According to r2SCAN, In$_3$Ga$_4$Ge$_2$ [P-62m, #189] has a width of hyperbolic range of 0.00 eV and a mean interband ε2 from 800 to 2500 nm of 95.

According to r2SCAN, YIrAl$_{11}$ [C2/m, #12] has a width of hyperbolic range of 0.00 eV and a mean interband ε2 from 800 to 2500 nm of 78.

At the r2SCAN level, NbVGeC [P-3m1, #164] shows a width of hyperbolic range of 0.00 eV and a mean interband ε2 from 800 to 2500 nm of 43.

At the r2SCAN level, TbAuAl [Pnma, #62] shows a width of hyperbolic range of 0.00 eV and a mean interband ε2 from 800 to 2500 nm of 33.

According to r2SCAN, PtAl$_8$ [I4/mmm, #139] has a width of hyperbolic range of 0.00 eV and a mean interband ε2 from 800 to 2500 nm of 74.

At the r2SCAN level, Zr$_6$RuRh$_5$ [Cmmm, #65] shows a width of hyperbolic range of 0.00 eV and a mean interband ε2 from 800 to 2500 nm of 26.

At the r2SCAN level, Mg$_5$Ga$_5$Al$_2$ [C2/m, #12] shows a width of hyperbolic range of 0.00 eV and a mean interband ε2 from 800 to 2500 nm of 70.

At the r2SCAN level, Ni2IrGa [P4/mmm] shows a width of hyperbolic range of 0.00 eV and a mean interband ε2 from 800 to 2500 nm of 46.

According to r2SCAN, Ag$_4$AuGa$_3$ [I4/mmm, #139] has a width of hyperbolic range of 0.00 eV and a mean interband ε2 from 800 to 2500 nm of 44.

According to r2SCAN, Li$_2$IrPtCd$_2$In$_2$ [P-4m2, #115] has a width of hyperbolic range of 0.00 eV and a mean interband ε2 from 800 to 2500 nm of 23.

At the r2SCAN level, Nb2WMo8 [C2/m] shows a width of hyperbolic range of 0.00 eV and a mean interband ε2 from 800 to 2500 nm of 31.

At the r2SCAN level, Rh$_2$AuAl$_3$ [P4/mmm, #123] shows a width of hyperbolic range of 0.00 eV and a mean interband ε2 from 800 to 2500 nm of 37.

According to r2SCAN, Y2PdZn4Ga3 [P-4m2] has a width of hyperbolic range of 0.00 eV and a mean interband ε2 from 800 to 2500 nm of 33.

According to r2SCAN, Y$_6$Cu$_2$Al [Immm, #71] has a width of hyperbolic range of 0.00 eV and a mean interband ε2 from 800 to 2500 nm of 40.

According to r2SCAN, TiTaMo [Cmcm, #63] has a width of hyperbolic range of 0.00 eV and a mean interband ε2 from 800 to 2500 nm of 48.

According to r2SCAN, Zr$_3$Ru$_2$Au [P4/mmm, #123] has a width of hyperbolic range of 0.00 eV and a mean interband ε2 from 800 to 2500 nm of 38.